Simulation summary

DFT (LDA) run on Ni, thin (11-20)-oriented layer, thickness of about 8 Å, with substitution of the outermost Ni by Pd finished: work function = 5.24 eV